DFT results

compound	symmetry	case	theory	result
TiS	No. 187	point defect W_Ti, site fraction 1/18	HSE06 hybrid DFT	density of states within about 0.4 eV of the Fermi level 0.220 states/eV per atom
Mo4C3	No. 160	point defect V_Mo^{0} (site 3 of 4), 28 atoms/cell	TM	density of states within about 0.4 eV of the Fermi level 0.572 states/eV per atom
Fe4Nb5Si4	No. 87	point defect Fe_Si^{0}, 26 atoms/cell	DFT (PBEsol)	density of states within about 0.4 eV of the Fermi level 0.756 states/eV per atom; spin polarisation near the Fermi level -2.38 %; net spin moment of the cell 1.06 μB; largest spin moment on one atom 0.517 μB
AlZn4Sr2Ge3	No. 115	-	HSE06 hybrid DFT	density of states within about 0.4 eV of the Fermi level 0.190 states/eV per atom
IrB	Cmcm	Mn substituting for Ir, 1 in 16	DFT (PBEsol)	density of states within about 0.4 eV of the Fermi level 0.174 states/eV per atom
CoCN2	No. 194	-	r2SCAN meta-GGA	density of states within about 0.4 eV of the Fermi level 0.337 states/eV per atom
TiB	No. 62	point defect Pb_Ti, 6.25% Pb substitution	HSE06 hybrid DFT	density of states within about 0.4 eV of the Fermi level 0.311 states/eV per atom
SnSc8Sb5	No. 82	point defect Sn_Sb^{0} (site 2 of 2), 28 atoms/cell	r2SCAN+rVV10+SOC	density of states within about 0.4 eV of the Fermi level 0.902 states/eV per atom
VGaMn3Se8	No. 160	point defect Vac_Se^{0} (next to 1 Ga and 3 Mn), 26 atoms/cell	r2SCAN meta-GGA	density of states within about 0.4 eV of the Fermi level 0.364 states/eV per atom; spin polarisation near the Fermi level 97.18 %; net spin moment of the cell 26 μB; largest spin moment on one atom 3.943 μB
Mg2VO4	Fd-3m	Cl substituting for O, 1 in 16	DFT (PBEsol)	density of states within about 0.4 eV of the Fermi level 0.361 states/eV per atom; spin polarisation near the Fermi level 99.74 %; net spin moment of the cell 5 μB; largest spin moment on one atom 1.342 μB
Y3NiIn5	P31m	neutral Y vacancy, 27-atom cell	r2SCAN meta-GGA	density of states within about 0.4 eV of the Fermi level 0.429 states/eV per atom
Mg4Rh7As6	Im-3m	-	DFT (PBEsol)	density of states within about 0.4 eV of the Fermi level 0.346 states/eV per atom
L12 Pt3Mn	-	point defect Pd_Pt, site fraction 1/24	DFT (PBEsol)	density of states within about 0.4 eV of the Fermi level 0.878 states/eV per atom; spin polarisation near the Fermi level 37.91 %; net spin moment of the cell 33.44 μB; largest spin moment on one atom 3.784 μB
Al2RuNb	No. 123	point defect Cd_Al, 25% Cd substitution	DFT-LDA	density of states within about 0.4 eV of the Fermi level 0.677 states/eV per atom
BaMgPdZn	R3m	neutral Mg-on-Pd antisite, 32-atom cell	r2SCAN meta-GGA	density of states within about 0.4 eV of the Fermi level 0.543 states/eV per atom
Rh4CuZn3	I4/mmm	-	DFT (PBEsol)	density of states within about 0.4 eV of the Fermi level 1.102 states/eV per atom